{"compound": "substrate-free (100) slab of 6 cation planes cut from body-centered tetragonal ZnO (space group P42/mnm)", "system": "indexed with a = 5.5 Å, b = 5.5 Å, c = 3.3 Å, (2×1) slab, each surface with 2 adsorbed H2O per 36 Å²", "method": "r²SCAN+rVV10", "remark": "not checked against measurements", "eff. coordination no., cation layer 1 from the surface, avg. of both faces": 3.9, "eff. coordination no., cation layer 2 from the surface, avg. of both faces": 4.0, "eff. coordination no., cation layer 3 from the surface, avg. of both faces": 4.0}
{"compound": "freestanding rutile-type TiO2 (P42/mnm) nanosheet with (001) faces and a thickness of 10 cation layers", "system": "2×2 surface unit cell, area 84 Å², HF adsorbed on both sides, 4 on each", "method": "r²SCAN+rVV10", "remark": "not checked against measurements", "eff. coordination no., cation layer 1 from the surface, avg. of both faces": 4.6, "eff. coordination no., cation layer 2 from the surface, avg. of both faces": 5.3, "eff. coordination no., cation layer 3 from the surface, avg. of both faces": 5.6, "eff. coordination no., cation layer 4 from the surface, avg. of both faces": 5.8, "eff. coordination no., cation layer 5 from the surface, avg. of both faces": 5.8}